PET-OMat-S (machine-learned potential) run on In2AsSb [P-4m2] finished: ΔE relative to the R3m configuration = -3.728 meV per atom
r2SCAN run on CMnY [P4₂/mmc, tetragonal] (remark: not the ground state) finished: elastic tensor component C13 = 51.67 GPa, elastic tensor component C33 = 178.0 GPa, elastic tensor component C44 = 60.00 GPa, largest local spin magnetic moment μ_spin = 2.920 μ_B, Poisson's ratio (Voigt–Reuss–Hill average) = 0.235, speed of sound (longitudinal, polycrystalline) = 6.276 km s⁻¹